Calculated properties

crystal, symmetry, theory, total magnetic moment per atom [μB per atom]
rhombohedral NiP2O7, "R-3, no. 148", r²SCAN+U, 0.00
Cs6Au2O, P21/c, r²SCAN, 0.08
triclinic Ni(O2)Cl, "P-1, no. 2", r²SCAN+U+rVV10, 0.25
monoclinic Tl2InPuCl8, "P2/m, no. 10", r²SCAN+rVV10, 0.42
orthorhombic Sr3FeN3, "Cmcm, no. 63", r²SCAN, 0.00
rhombohedral V2Fe3Ru3, "R3m, no. 160", r²SCAN, 1.21
Tl2CdUBr8, P2/m, r²SCAN+U, 0.17
hexagonal Y2Fe12As7, "P-6, no. 174", r²SCAN, 0.00
monoclinic K3LaU2Te6, "C2/m, no. 12", r²SCAN+rVV10, 0.00
trigonal ordered EuCd0.5Zn0.5Ge, "P3m1, no. 156", r²SCAN, 2.33
monoclinic LiPuO4, "P2_1/c, no. 14", r²SCAN+U, 0.00
monoclinic Sr4CaYCu4Co2O14, "C2/m, no. 12", r²SCAN+U, 0.30
orthorhombic Ni3(AsO4)2, "Cmce, no. 64", r²SCAN+U, 0.15
cubic LaUBe26, "F432, no. 209", r²SCAN, 0.10
hexagonal Cr4GaGeN2, "P-6m2, no. 187", r²SCAN, 0.00
tetragonal CaNiRh2B, "P4/mmm, no. 123", r²SCAN, 0.14
orthorhombic CsSrFeF6, "Imma, no. 74", r²SCAN+U, 0.00
tetragonal TiCrPd6, "P4/mmm, no. 123", r²SCAN, 0.00
Ca2MgNi16, R3m, r²SCAN, 0.46
monoclinic TlMnAuCl6, "C2, no. 5", r²SCAN+U+rVV10, 0.00
tetragonal Y5In2Sn, "I4/mcm, no. 140", r²SCAN, 0.13
CsFeGaF6, Imma, r²SCAN+U, 0.00
TlVAsI6, P312, r²SCAN+U+rVV10, 0.00
rhombohedral Rb4YNp3S8, "R-3m, no. 166", r²SCAN+rVV10, 0.75